DFT results

* ClNbS (R3m, rhombohedral): r2SCAN, static, by perturbation theory static powder d_eff 124.35 pm/V, maximum co-polarised NLO coefficient d in the static limit 190.82 pm/V
* AsNaS2 (Cc, monoclinic): r2SCAN, static, by perturbation theory static powder d_eff 27.15 pm/V, maximum co-polarised NLO coefficient d in the static limit 62.78 pm/V